First-principles data

According to PET-MAD-S 1.6 (machine-learned potential), MgAgBi in P4/nmm, no. 129 has a shear modulus (Hill average) of 11.68 GPa, a Young's modulus (Hill average) of 32.53 GPa, an elastic constant C11 of 84.30 GPa, an elastic constant C12 of 18.89 GPa, an elastic constant C13 of 44.80 GPa and an elastic constant C33 of 70.82 GPa.
At the r2SCAN level, CaMg3Ta2N6 in P1 (remark: without LO-TO splitting) shows a top optical phonon of 882 cm⁻¹.
At the HISS level, Ta3NbGa2B2 in Cm shows a volume of 14.8 Å³ per atom.
In experiments on ZnSiO3 (amorphous) at ambient pressure, the refractive index is 1.65 (at 589 nm). According to r²SCAN+D3(BJ), ilmenite-type zinc metasilicate in R-3, no. 148 (at 2.5 GPa) has a lowest optical phonon at the zone centre (negative if imaginary) of 156.7 cm⁻¹, a mean electronic relative permittivity of 3.514, a long-wavelength refractive index (mean over directions) of 1.875 and a birefringence (extraordinary less ordinary index) of 0.021.
According to PET-OMat-S (machine-learned potential), SnB2TiS6 in R-3, no. 148 has a volume of 20.4 Å³ per atom.
According to r2SCAN, Ba4Ge3O10 in I4/mmm, no. 139 (+1.5% uniaxial strain along [110], other dimensions held) has a lowest optical phonon at the zone centre (negative if imaginary) of 63.78 cm⁻¹.
According to r²SCAN+D3(BJ)-ATM, Ca2HgO3 in R-3m has a computed smallest direct gap of 3.107 eV.
At the LDA level, ZnC2N2S2 in C2/m, no. 12 shows a mean electron mass of 0.99 electron masses.
According to TM, AuAlS2 in I-42d, no. 122 has a hole mass (harmonic mean over directions) of 0.719 m_e.
According to PBEsol, SnGeSi in P-3m1 has a lowest optical phonon at the zone centre (negative if imaginary) of 39.54 cm⁻¹.
According to rSCAN, B12SiC in R3m, no. 160 has a density of states within about 0.4 eV of the Fermi level of 0.192 states/eV per atom.
At the PBEsol level, Al4PAs3 in Pmm2, no. 25 (-4.5% uniaxial strain along [001]) shows a volume of 22.0 Å³ per atom.